First-principles data

At the DFT (r2SCAN) level, Y2Fe2B2CN in P4mm shows a magnitude of e²qQ/h at the N site of 0.719 MHz and a maximum nitrogen nuclear quadrupole resonance (NQR) frequency of 0.539 MHz.
According to DFT (r2SCAN), Ba2Sr3Ge3Si4 in P-62m has a magnitude of e²qQ/h at the Sr site of 6.92 MHz, a maximum strontium nuclear quadrupole resonance (NQR) frequency of 1.15 MHz, a principal EFG component Vzz at the Ge site of -10.8 ×10²¹ V/m², an asymmetry parameter of the electric field gradient at Ge of 0.85, a magnitude of e²qQ/h at the Ge site of 51.3 MHz and a maximum germanium nuclear quadrupole resonance (NQR) frequency of 8.03 MHz.
According to DFT (r2SCAN), ErZnGa in P63/mmc has a magnitude of e²qQ/h at the Ga site of 18.5 MHz and a maximum gallium nuclear quadrupole resonance (NQR) frequency of 9.23 MHz.
According to r2SCAN+rVV10, K2PdVS4 in Fddd has a magnitude of e²qQ/h at the V site of 3.05 MHz, a maximum vanadium nuclear quadrupole resonance (NQR) frequency of 0.611 MHz, a principal EFG component Vzz at the S site of 7.02 ×10²¹ V/m², an asymmetry parameter of the electric field gradient at S of 0.24, a magnitude of e²qQ/h at the S site of 11.8 MHz and a maximum sulfur nuclear quadrupole resonance (NQR) frequency of 5.95 MHz.
According to r2SCAN+rVV10, C8H9IO2 in Cmc2_1 has a magnitude of e²qQ/h at the I site of 1932 MHz and a maximum iodine nuclear quadrupole resonance (NQR) frequency of 578 MHz.
According to DFT (r2SCAN), Pt2GaBi in P2_1/m has a magnitude of e²qQ/h at the Bi site of 24.8 MHz and a maximum bismuth nuclear quadrupole resonance (NQR) frequency of 4.11 MHz.
At the r2SCAN+U level, Ca2TiTaO6 in P2_1/m shows a magnitude of e²qQ/h at the Ta site of 1439 MHz and a maximum tantalum nuclear quadrupole resonance (NQR) frequency of 308 MHz.
According to r2SCAN+rVV10, InAsS3 in Pnma has a magnitude of e²qQ/h at the As site of 122 MHz and a maximum arsenic nuclear quadrupole resonance (NQR) frequency of 60.9 MHz.